DFT results

When NaLi3PtO4 [P1, No. 1] is calculated with MS-PBEl (remark: doubtful: it includes the strain energy of another functional's geometry), the total energy with respect to the Cm configuration with 58% unlike-atom pairs is 76.08 meV per atom.
We ran rSCAN on Ta4Se3S5 [R3m, No. 160] (remark: doubtful: it includes the strain energy of another functional's geometry) and found that its total energy with respect to the Cm configuration with 58% unlike-atom pairs is 2.382 meV per atom.
We ran GGA-PBEsol on HgZnSe2 [Cm, No. 8] (ordered Cm structure with 54% unlike-atom pairs) and found that its total energy with respect to the Cm configuration with 58% unlike-atom pairs is 9.594 meV per atom.
When Zn3Hg5Se4Te4 [Cm, No. 8] (ordered P1 structure with 50% unlike-atom pairs) is calculated with PET-MAD-S 1.6 (machine-learned potential), the total energy with respect to the Cm configuration with 58% unlike-atom pairs is 4.367 meV per atom.